Computed values

Formula & System & Functional & Remark & Common logarithm of the net per-site reaction rate in s⁻¹ at 150 °C, competition from other reactions ignored & Common logarithm of the net per-site reaction rate in s⁻¹ at 250 °C, competition from other reactions ignored & Common logarithm of the net per-site reaction rate in s⁻¹ at 350 °C, competition from other reactions ignored & Common logarithm of the net per-site reaction rate in s⁻¹ at 450 °C, competition from other reactions ignored \\
\hline
a-TiO$_{2}$ with a surface OH coverage of 4.1 per nm² & reaction HfCpCl3 → Hf(C5H5)Cl2* + Cl* (HfCpCl3 = trichloro(cyclopentadienyl)hafnium), at a gas pressure of 10 Pa, in a 1.46 nm² simulation cell & transition-state theory on ωB97M-V//r²SCAN+rVV10 & r2SCAN+rVV10 missed its lab check on sticking probabilities; one patch of a glass that a learned potential made; the product can fall back, so it assumes a further step that takes 1 s; the product is barely a minimum; the saddle may be that of another motion & -4.3 & -3.4 & -3.5 & -4.9 \\